First-principles data

## one Cl atom replacing one O atom in a-InGaZnO₄ at a reduced density of 5.24 g/cm³, O site originally coordinated by Ga (1.82 Å), Zn (1.90 Å) and In (2.11 Å)
DD-PBE0 results
remark: a learned potential made the glass; not checked against measurements; one site in one model; the ion has left its site, so it's more like an interstitial near a neutral vacancy
trap depth Ec − Et (-1/+1): 0.32 eV